- low-density a-InGaZnO₄ (ρ = 5.53 g/cm³), Ga atom (bonded to 5 O; 3.77 Å from the defect) at interstitial H (charge -1; as H on metal; nearest metals In at 1.9 Å, In at 2.0 Å, Zn at 2.2 Å, Ga at 3.2 Å and Zn at 3.3 Å): LAK on r2SCAN geometries (remark: such values missed their lab check; a learned potential made the glass; usually not the lowest form at this charge) ⁷¹Ga NMR quadrupolar coupling parameter C_Q -21.7 MHz